| Crystal | Symmetry | Method | Result |
|---|---|---|---|
| Rb₄PdAs₂S₈ | P-1 | r²SCAN+rVV10 | bulk modulus 16 GPa |
| BaIn₂ | Imma | DFT-r2SCAN | nearest neighbours (In–In) 3.01 Å; nearest neighbours (Ba–In) 3.56 Å |
| Tl₂PbGeCl₆ | C2/m | r²SCAN+rVV10 shifted to the HSE06 gap | refractive index at 589 nm (nearly perpendicular to the bc plane) 2.27; refractive index at 589 nm (along b) 2.29; refractive index at 589 nm (at 10° from c) 2.34 |
| Mn4Ni15Zn | P4/mmm | DFT-r2SCAN | mean Bader basin volume (Mn) 10.0 Å³; mean Bader basin volume (Ni) 11.5 Å³; mean Bader basin volume (Zn) 10.4 Å³ |
| LaHoPdTe₃ | P2₁/m | r²SCAN+rVV10 | interband ε2 (0.5 eV) 1.8; interband ε2 (0.75 eV) 2.3; interband ε2 (1 eV) 2.4; interband ε2 (1.25 eV) 3.5; interband ε2 (1.5 eV) 3.9; interband ε2 (2 eV) 8.1 |
| Hf₄NiGa | I422 | DFT-r2SCAN | mean Bader basin volume (Hf) 18.4 Å³; mean Bader basin volume (Ni) 18.4 Å³; mean Bader basin volume (Ga) 20.1 Å³ |
| Nb₂O(PO₄)₂ | Cmce | DFT-r2SCAN | energy above hull 73 meV/atom; cohesive energy 6.05 eV/atom; density 3.96 g/cm³ |
| IrBi2 | Pnnm | r²SCAN+rVV10 | unscreened plasma energy of free electrons 4.04 eV; least unscreened plasma energy over polarisations 3.45 eV; lowest plasmon 17.53 eV; sunlight absorbed by an opaque piece 48 %; daylight through a 10 nm film 20 %; width of hyperbolic range 0.00 eV |
| Mg₂SnSiP₄ | I-4 | DFT-r2SCAN | shear modulus 33.4 GPa; Young's modulus 86.6 GPa; Poisson ratio 0.29; density 2.90 g/cm³; hydrostatic bulk modulus 70.1 GPa; universal anisotropy index 0.85 |
| Ba3Al2Ge3 | Cmcm | DFT-r2SCAN | states at the Fermi level 0.18 per eV per atom |
| C40 TaSi2 | P6222 | DFT-r2SCAN | field gradient Vzz (Ta) 7.00 ×10²¹ V/m²; field gradient's asymmetry (Ta) 0.78; quadrupole coupling size (Ta) 536 MHz; highest NQR line (Ta) 107 MHz; field gradient Vzz (Si) -2.67 ×10²¹ V/m²; field gradient's asymmetry (Si) 0.49 |
| Y3MnIn3Ge2 | P-62m | DFT-r2SCAN | electrons per atom (filled shells, In 5p) 2.2; band centre from the Fermi level (filled shells, In 5p) -3.30 eV; electrons per atom (filled shells, Ge 4s) 1.3; band centre from the Fermi level (filled shells, Ge 4s) -8.92 eV; electrons per atom (filled shells, Ge 4p) 3.0; band centre from the Fermi level (filled shells, Ge 4p) -2.88 eV |